hydrolytic scission by liquid water of the silicon–nitrogen bond in SiH2(NH2)-NHSiH3 (a cluster representing hydrogen-rich nitride or polysilazane) (associative mechanism, in pure water, 3 extra water molecules treated explicitly) was studied in r2SCAN-D4/SMD//B3LYP-D4 (remark: this method missed its lab check; no saddle was found, so a constrained structure stands in for it), where its ΔG_TS4 relative to the sum of the isolated reactants (Si-N scission, T = 25 °C) equals 0.4 kJ mol⁻¹.
the aqueous reaction SiF3-N(SiH3)2 + F⁻ + NH4⁺ (Si–N cleavage, silicon nitride cluster model) (3 additional explicit water molecules, 1 M preassociated etchant, associative pathway) was studied in PBE0-D3(BJ)/SMD//B3LYP-D4 (remark: this method missed its lab check), where its free energy of TS4 (2 hydrogen transfers) relative to the isolated reactants at 25 °C equals 1.4 kJ mol⁻¹, its free energy ΔG of the fourth reaction intermediate referenced to infinitely separated reactants (adduct, 25 °C) equals -23.3 kJ mol⁻¹, its Gibbs energy at 25 °C of the fifth transition state, in which the silicon–nitrogen bond breaks, measured from the separate reactants equals -18.2 kJ mol⁻¹ and its Gibbs free energy of the product complex relative to the separated reactants at 25 °C equals -45.7 kJ mol⁻¹.
aqueous Si-N scission of Si(NH2)3-NHSiH3 (SiN cluster model) by 2 HF (3 additional explicit water molecules, 1 M preassociated etchant, associative pathway) was studied in r2SCAN-D4/SMD//B3LYP-D4 (remark: this method missed its lab check; in ωB97M-V/SMD it lies below a neighboring minimum, so is no barrier from that side), where its ΔG‡ of TS4 (H transfer) measured from the separated reactants at 25 °C equals -77.4 kJ mol⁻¹.
Within PBE0-D3(BJ)/SMD//B3LYP-D4, attack by HF(aq) on the SiON model cluster Si(OSiH3)2(NH2)-OSiH3 with rupture of the Si–O bond (3 extra explicit H2O, [etchant] = 1 M, associative pathway) (remark: this method missed its lab check; the vibrations don't confirm a saddle) is found to have a ΔG_TS4 relative to the sum of the isolated reactants (Si-O scission, T = 25 °C) of 16.6 kJ mol⁻¹.
Within ωB97M-V/SMD//B3LYP-D4, aqueous ring-opening hydrolysis of Si(NH2)2NH(SiH2NH)2 (a cluster representing silicon nitride) via H3PO4-assisted Si–N cleavage at Si(NH2)2-NH (3 extra explicit H2O, [etchant] = 1 M, associative pathway) (remark: this method missed its lab check) is found to have a ΔG‡ of TS4 (H transfer) measured from the separated reactants at 25 °C of -15.4 kJ mol⁻¹, a free energy ΔG of the fourth reaction intermediate referenced to infinitely separated reactants (adduct, 25 °C) of -31.7 kJ mol⁻¹, a Gibbs energy at 25 °C of the fifth transition state, in which the silicon–nitrogen bond breaks, measured from the separate reactants of -21.2 kJ mol⁻¹ and a Gibbs free energy of the product complex relative to the separated reactants at 25 °C of -84.9 kJ mol⁻¹.
the bond-cleaving attack of water, assisted by H3PO4, on the Si–O bond of the SiON cluster model Si(NH2)2(OH)-OSiH3 in the aqueous phase (3 extra explicit H2O, [etchant] = 1 M, associative pathway) was studied in PBE0-D3(BJ)/SMD//B3LYP-D4 (remark: this method missed its lab check; in ωB97M-V/SMD it lies below a neighboring minimum, so is no barrier from that side), where its ΔG‡ of TS4 (H transfer) measured from the separated reactants at 25 °C equals -55.5 kJ mol⁻¹, its Gibbs energy of the seventh transition state relative to the separated reactants (H transfer, 25 °C) equals -31.5 kJ/mol and its Gibbs energy of the eighth transition state relative to the separated reactants (H transfer, 25 °C) equals -24.9 kJ/mol.
the aqueous cleavage of the Si-N bond of SiH(NH2)2-NHSiH3 (a cluster model of hydrogen-rich nitride or polysilazane) by H3PO4 (3 further explicit waters, etchant at 1 mol/L, associative path) was studied in PBE0-D3(BJ)/SMD//B3LYP-D4 (remark: this method missed its lab check; in ωB97M-V/SMD it lies below a neighboring minimum, so is no barrier from that side), where its ΔG‡ of TS4 (H transfer) measured from the separated reactants at 25 °C equals -57.6 kJ mol⁻¹.
the H3O⁺-promoted hydrolysis of the Si–N bond of the Si3N4 model cluster Si(NH2)2F-NH2 in water (3 extra explicit H2O, [etchant] = 1 M, associative pathway) was studied in PBE0-D3(BJ)/SMD//B3LYP-D4 (remark: this method missed its lab check; the vibrations don't confirm a saddle), where its ΔG(TS4) vs. separated reactants (Si-O formation, 25 °C) equals -38.1 kJ mol⁻¹.
the reaction of the HF2⁻ anion with SiF3–SnH3 (model compound for SiGeSn) that cleaves the Si–Sn linkage in water (3 extra explicit H2O, [etchant] = 1 M, associative pathway) was studied in LC-ωPBE-D3(BJ)/SMD//B3LYP-D4 (remark: this method missed its lab check), where its ΔG‡ of TS4 (H transfer) measured from the separated reactants at 25 °C equals -4.8 kJ mol⁻¹ and its Gibbs free energy of the product complex relative to the separated reactants at 25 °C equals -123.1 kJ mol⁻¹.
the aqueous cleavage of the Si-Ge bond of Si(OSiH3)3-GeH3 (a cluster model of SiGe under its native oxide) by F⁻ (3 extra explicit H2O, [etchant] = 1 M, associative pathway) was studied in ωB97M-V/SMD//B3LYP-D4 (remark: this method missed its lab check), where its ΔG‡ of TS4 (H transfer) measured from the separated reactants at 25 °C equals 36.0 kJ mol⁻¹ and its Gibbs free energy of the product complex relative to the separated reactants at 25 °C equals -74.0 kJ mol⁻¹.
Within r2SCAN-D4/SMD//B3LYP-D4, the reaction of the HF2⁻ anion with Si(NH2)3–NHSi(CH3)3 (model compound for SiCN) that cleaves the Si–N linkage in water (3 extra explicit H2O, [etchant] = 1 M, associative pathway) (remark: this method missed its lab check) is found to have a ΔG_TS4 relative to the sum of the isolated reactants (Si-N scission, T = 25 °C) of 2.1 kJ mol⁻¹ and a Gibbs free energy of the product complex relative to the separated reactants at 25 °C of -26.8 kJ mol⁻¹.
the silicon nitride wet-etch step in which water, aided by H3PO4, cleaves the Si-N bond of the model cluster Si(NH2)3-N(SiH3)2 in aqueous solution (3 extra explicit H2O, [etchant] = 1 M, associative pathway) was studied in LC-ωPBE-D3(BJ)/SMD//B3LYP-D4 (remark: this method missed its lab check), where its Gibbs energy of the fourth transition state relative to the separated reactants (Si-O forms and H transfer, 25 °C) equals -18.2 kJ/mol, its free energy ΔG of the fourth reaction intermediate referenced to infinitely separated reactants (adduct, 25 °C) equals -92.7 kJ mol⁻¹, its Gibbs free energy of TS5 (H transfer) relative to the separated reactants at 25 °C equals -58.4 kJ mol⁻¹, its relative free energy ΔG of the adduct IM5 at 25 °C (separated reactants taken as zero) equals -63.6 kJ mol⁻¹, its G_rel of the 6th TS (Si–N bond scission, T = 25 °C, zero at separated reactants) equals -29.8 kJ mol⁻¹ and its Gibbs free energy of the product complex relative to the separated reactants at 25 °C equals -93.8 kJ mol⁻¹.
Within ωB97M-V/SMD//B3LYP-D4, the aqueous cleavage of the Si-N bond of Si(NHSiH3)2F-NHSiH3 (a cluster model of silicon nitride) by water (helped by H3PO4) (3 further explicit waters, etchant at 1 mol/L, associative path) (remark: this method missed its lab check) is found to have a ΔG(TS4) vs. separated reactants (Si-O formation, 25 °C) of 31.4 kJ mol⁻¹, a free energy ΔG of the fourth reaction intermediate referenced to infinitely separated reactants (adduct, 25 °C) of 7.5 kJ mol⁻¹, a Gibbs free energy of TS5 (H transfer) relative to the separated reactants at 25 °C of 9.8 kJ mol⁻¹, a relative free energy ΔG of the adduct IM5 at 25 °C (separated reactants taken as zero) of -8.2 kJ mol⁻¹, a Gibbs energy of the sixth transition state relative to the separated reactants (Si-O breaks and H transfer, 25 °C) of 37.4 kJ/mol and a relative Gibbs energy of adduct IM6 at 25 °C (separated reactants = 0) of 13.3 kJ mol⁻¹.
Within ωB97M-V/C-PCM//B3LYP-D4, aqueous-phase rupture of the Ge–O linkage in Ge(OH)2F-OSiH3, a cluster mimicking the oxide on SiGe, by the HF2⁻ anion (3 extra explicit H2O, [etchant] = 1 M, associative pathway) (remark: this method missed its lab check) is found to have a ΔG_TS4 relative to the sum of the isolated reactants (Ge-O scission, T = 25 °C) of -6.9 kJ mol⁻¹ and a Gibbs free energy of the product complex relative to the separated reactants at 25 °C of -21.2 kJ mol⁻¹.
the silicon nitride wet-etch step in which water, aided by H3PO4, cleaves the Si-N bond of the model cluster Si(NH2)(OH)2-N(SiH3)2 in aqueous solution (3 extra explicit H2O, [etchant] = 1 M, associative pathway) was studied in r2SCAN-D4/SMD//B3LYP-D4 (remark: this method missed its lab check), where its ΔG_TS4 relative to the sum of the isolated reactants (Si-N scission, T = 25 °C) equals -9.0 kJ mol⁻¹ and its Gibbs free energy of the product complex relative to the separated reactants at 25 °C equals -44.1 kJ mol⁻¹.
Within ωB97M-V/SMD//B3LYP-D4, the breaking of the Si-N bond by HF2⁻(aq) in SiN_x modeled as the cluster SiF3-N(SiH3)2 (3 extra explicit H2O, [etchant] = 1 M, associative pathway) (remark: this method missed its lab check) is found to have a ΔG_TS4 relative to the sum of the isolated reactants (Si-N scission, T = 25 °C) of -54.0 kJ mol⁻¹ and a Gibbs free energy of the product complex relative to the separated reactants at 25 °C of -79.3 kJ mol⁻¹.
Within ωB97M-V/C-PCM//B3LYP-D4, the aqueous cleavage of the Si-N bond of Si(SiH3)(NH2)2-NHSiH3 (a cluster model of silicon-rich nitride) by acid hydrolysis with H3O⁺ (3 extra explicit H2O, [etchant] = 1 M, associative pathway) (remark: this method missed its lab check; no saddle was found, so a constrained structure stands in for it) is found to have a ΔG_TS4 relative to the sum of the isolated reactants (Si-N scission, T = 25 °C) of -36.8 kJ mol⁻¹.
Within DLPNO-CCSD(T)/CBS//B3LYP-D4 plus ωB97M-V/SMD solvation, F⁻-induced Si-O bond rupture with NH4⁺ present in the Si(OH)F2-OSiH3 cluster model of SiO2 in aqueous media (3 additional explicit water molecules, 1 M preassociated etchant, associative pathway) (remark: this method missed its lab check; the vibrations don't confirm a saddle) is found to have a ΔG_TS4 relative to the sum of the isolated reactants (Si-O scission, T = 25 °C) of 43.4 kJ mol⁻¹.
Within PBE0-D3(BJ)/SMD//B3LYP-D4, the aqueous cleavage of the Mo-O bond of MoO2(OH)-OMoO2OH (a cluster model of MoO3) by two HF (3 further explicit waters, etchant at 1 mol/L, its parts already together, a path on which the metal first binds the new group) (remark: this method missed its lab check; in ωB97M-V/SMD it lies below a neighboring minimum, so is no barrier from that side; includes the metal's uptake of water; the metal may hold too few waters; forms with a further bridge, which can be much lower, were left out) is found to have a ΔG_TS4 relative to the sum of the isolated reactants (Mo-O scission, T = 25 °C) of 13.8 kJ mol⁻¹.
the aqueous cleavage of the Si-N bond of Si(NH2)3-NHSi(CH3)3 (a cluster model of SiCN) by acid hydrolysis with H3O⁺ (3 further explicit waters, etchant at 1 mol/L, associative path) was studied in r2SCAN-D4/SMD//B3LYP-D4 (remark: this method missed its lab check; in ωB97M-V/SMD it lies below a neighboring minimum, so is no barrier from that side), where its ΔG‡ of TS4 (H transfer) measured from the separated reactants at 25 °C equals -56.0 kJ mol⁻¹.
Within DLPNO-CCSD(T)/CBS//B3LYP-D4 plus ωB97M-V/SMD solvation, the aqueous cleavage of the Si-N bond of Si(NH2)2(OH)-NHSiH3 (a cluster model of silicon nitride) by HF with H3O⁺ (3 further explicit waters, etchant at 1 mol/L, its parts already together, associative path) (remark: this method missed its lab check) is found to have a free energy of TS4 (3 hydrogen transfers) relative to the isolated reactants at 25 °C of -75.0 kJ mol⁻¹, a free energy ΔG of the fourth reaction intermediate referenced to infinitely separated reactants (adduct, 25 °C) of -139.5 kJ mol⁻¹, a Gibbs energy at 25 °C of the fifth transition state, in which the silicon–nitrogen bond breaks, measured from the separate reactants of -115.8 kJ mol⁻¹ and a Gibbs free energy of the product complex relative to the separated reactants at 25 °C of -154.0 kJ mol⁻¹.
the silicon nitride wet-etch step in which water, aided by H2SO4, cleaves the Si-N bond of the model cluster SiF3-NHSiH3 in aqueous solution (3 additional explicit water molecules, 1 M preassociated etchant, associative pathway) was studied in r2SCAN-D4/SMD//B3LYP-D4 (remark: this method missed its lab check; in ωB97M-V/SMD it lies below a neighboring minimum, so is no barrier from that side), where its free energy of TS4 (2 hydrogen transfers) relative to the isolated reactants at 25 °C equals -22.8 kJ mol⁻¹.
the aqueous cleavage of the Si-O bond of Si(CH2Cl)(OH)2-OSiH3 (a cluster model of a low-k film or a silane's monolayer) by HF with H3O⁺ (3 additional explicit water molecules, 1 M preassociated etchant, associative pathway) was studied in r2SCAN-D4/SMD//B3LYP-D4 (remark: this method missed its lab check; the vibrations don't confirm a saddle), where its ΔG_TS4 relative to the sum of the isolated reactants (Si-O scission, T = 25 °C) equals 47.8 kJ mol⁻¹.
Within PBE0-D3(BJ)/SMD//B3LYP-D4, the aqueous cleavage of the Zn-O bond of Zn(OH)(H2O)2-OGa(OH)2(H2O) (a cluster model of an oxide of In, Ga, Zn or Sn, such as IGZO or ITO) by oxalic acid (3 further explicit waters, etchant at 1 mol/L, a path on which the metal first binds the new group) (remark: this method missed its lab check; includes the metal's uptake of water; the metal may hold too few waters; forms with a further bridge, which can be much lower, were left out) is found to have a ΔG_TS4 relative to the sum of the isolated reactants (Zn-O scission, T = 25 °C) of -45.7 kJ mol⁻¹ and a Gibbs free energy of the product complex relative to the separated reactants at 25 °C of -73.3 kJ mol⁻¹.
the aqueous cleavage of the Ge-O bond of Ge(OH)2F-OGe(OH)3 (a cluster model of GeO2) by water (3 further explicit waters, in pure water, associative path) was studied in r2SCAN-D4/SMD//B3LYP-D4 (remark: this method missed its lab check), where its ΔG_TS4 relative to the sum of the isolated reactants (Ge-O scission, T = 25 °C) equals 12.1 kJ mol⁻¹ and its Gibbs free energy of the product complex relative to the separated reactants at 25 °C equals -0.3 kJ mol⁻¹.
Within PBE0-D3(BJ)/SMD//B3LYP-D4, hydrolytic Si–O bond scission by H3O⁺ in aqueous acid for silicon oxynitride modeled as the Si(OSiH3)2(NH2)-OSiH3 cluster (3 extra explicit H2O, [etchant] = 1 M, associative pathway) (remark: this method missed its lab check) is found to have a ΔG_TS4 relative to the sum of the isolated reactants (Si-O scission, T = 25 °C) of 31.0 kJ mol⁻¹ and a Gibbs free energy of the product complex relative to the separated reactants at 25 °C of 6.3 kJ mol⁻¹.
Within r2SCAN-D4/SMD//B3LYP-D4, Ge–Si bond cleavage in Ge(SiH3)F2-SiH3 (a cluster model of SiGe) by F⁻ in aqueous solution (3 extra explicit H2O, [etchant] = 1 M, associative pathway) (remark: this method missed its lab check; in ωB97M-V/SMD it lies below a neighboring minimum, so is no barrier from that side) is found to have a ΔG‡ of TS4 (H transfer) measured from the separated reactants at 25 °C of 110.6 kJ mol⁻¹.
Within LC-ωPBE-D3(BJ)/SMD//B3LYP-D4, the aqueous cleavage of the Si-O bond of Si(OH)3-OSn(OH)3 (a cluster model of a silicate of Sn) by HF2⁻ (3 further explicit waters, etchant at 1 mol/L, associative path) (remark: this method missed its lab check; includes the metal's uptake of water; the metal may hold too few waters; forms with a further bridge, which can be much lower, were left out) is found to have a ΔG(TS4) vs. separated reactants (Si-O breaks, H transfer, 25 °C) of -11.8 kJ mol⁻¹ and a Gibbs free energy of the product complex relative to the separated reactants at 25 °C of -45.1 kJ mol⁻¹.
the aqueous cleavage of the Si-Sn bond of SiF3-SnH3 (a cluster model of SiGeSn) by HF (3 further explicit waters, etchant at 1 mol/L, associative path) was studied in LC-ωPBE-D3(BJ)/SMD//B3LYP-D4 (remark: this method missed its lab check; in ωB97M-V/SMD it lies below a neighboring minimum, so is no barrier from that side), where its ΔG‡ of TS4 (H transfer) measured from the separated reactants at 25 °C equals 50.3 kJ mol⁻¹.
the reaction of the HF2⁻ anion with Si(GeH3)F2–GeH3 (model compound for SiGe) that cleaves the Si–Ge linkage in water (3 extra explicit H2O, [etchant] = 1 M, associative pathway) was studied in LC-ωPBE-D3(BJ)/SMD//B3LYP-D4 (remark: this method missed its lab check), where its ΔG‡ of TS4 (H transfer) measured from the separated reactants at 25 °C equals 26.9 kJ mol⁻¹ and its Gibbs free energy of the product complex relative to the separated reactants at 25 °C equals -109.2 kJ mol⁻¹.
Within ωB97M-V/C-PCM//B3LYP-D4, the silicon nitride wet-etch step in which water, aided by NH3, cleaves the Si-N bond of the model cluster Si(NH2)3-N(SiH3)2 in aqueous solution (3 extra explicit H2O, [etchant] = 1 M, associative pathway) (remark: this method missed its lab check) is found to have a ΔG‡ of TS4 (H transfer) measured from the separated reactants at 25 °C of 76.8 kJ mol⁻¹, a free energy ΔG of the fourth reaction intermediate referenced to infinitely separated reactants (adduct, 25 °C) of 62.6 kJ mol⁻¹, a Gibbs energy at 25 °C of the fifth transition state, in which the silicon–nitrogen bond breaks, measured from the separate reactants of 62.8 kJ mol⁻¹ and a Gibbs free energy of the product complex relative to the separated reactants at 25 °C of -20.1 kJ mol⁻¹.
Within LC-ωPBE-D3(BJ)/SMD//B3LYP-D4, the H3O⁺-promoted hydrolysis of the Si–N bond of the Si3N4 model cluster Si(NH2)F2-NH2 in water (3 extra explicit H2O, [etchant] = 1 M, associative pathway) (remark: this method missed its lab check) is found to have a ΔG(TS4) vs. separated reactants (Si-O formation, 25 °C) of -46.1 kJ mol⁻¹, a relative free energy ΔG of the adduct IM5 at 25 °C (separated reactants taken as zero) of -79.8 kJ mol⁻¹, a Gibbs energy of the fifth transition state relative to the separated reactants (Si-N breaks and H transfer, 25 °C) of -15.0 kJ/mol and a Gibbs free energy of the product complex relative to the separated reactants at 25 °C of -112.8 kJ mol⁻¹.